Formula; System; Functional; Remark; Result
bare Mo(110) slab; reaction phenol → OPh* + H* (by O-H scission), 1.12 nm² cell; r²SCAN+rVV10; not checked against measurements; reaction energy (from the separated reactants to the adsorbed products, with the surface annealed) -4.19 eV
dissociation of H from adsorbed BH₂OC(CF₃)(CHC(CF₃)(O)), leaving BHOC(CF₃)(CHC(CF₃)(O))* with H* also adsorbed, at Ru(0001); -; RPBE//rev-vdW-DF2; not checked against measurements; reaction energy (each species adsorbed separately) -0.28 eV